First-principles data

formula, space group, theory, lowest zone-center optical phonon frequency (negative if imaginary) [1/cm]
intermetallic Ti3Zn2Ga, Cmmm, PBEsol, 126.4
Sc2CuSe, Cmcm, PET-OMAD-S (machine-learned potential), 64.04